Computed values

* Al8P5As3 (space group Amm2), on the lattice of Al8P5Sb3: DFT (PBEsol) harmonic mean of the directional hole effective masses 0.301 m₀, polycrystalline shear modulus in the Voigt-Reuss-Hill approximation 41.48 GPa, isotropic Young's modulus in the Voigt–Reuss–Hill (VRH) scheme 98.89 GPa, Poisson's ratio (Voigt–Reuss–Hill average) 0.192, longitudinal sound velocity vl (polycrystalline) 6.418 km/s
* Na2Sb2TeSe3 (space group P1, #1): HLE17 harmonic mean of the directional hole effective masses 0.412 m₀
* Be3ZnS2Te2 (space group P3m1): DFT (PBEsol) harmonic mean of the directional hole effective masses 0.325 m₀, polycrystalline shear modulus in the Voigt-Reuss-Hill approximation 39.18 GPa, isotropic Young's modulus in the Voigt–Reuss–Hill (VRH) scheme 98.60 GPa, C11 119.1 GPa, C12 42.02 GPa
* Na2Ni3O4 (space group Immm, #71): r2SCAN meta-GGA harmonic mean of the directional hole effective masses 1.104 m₀
* YAl2GaN4 (space group Cmmm): revTPSS harmonic mean of the directional hole effective masses 0.597 m₀
* C16F8I2 (space group P2_1/c, #14), under 4 GPa pressure: r2SCAN+D3(BJ)-ATM harmonic mean of the directional hole effective masses 2.036 m₀
* C22H12S4 (space group P-1, #2), under 1 GPa pressure: SCC-DFTB+LJ (tight binding) (remark: doubtful) harmonic mean of the directional hole effective masses 3.968 m₀
* Au2CdGeS3Se (space group Cm, #8): SCAN+rVV10 harmonic mean of the directional hole effective masses 0.437 m₀